DFT results

PdPt₂B (space group Cmcm, orthorhombic), (100) slab, d_slab = 6.7 Å; r²SCAN+SOC (remark: doubtful); mean density of states in a window of roughly ±0.2 eV centred on EF 0.409 states/eV per atom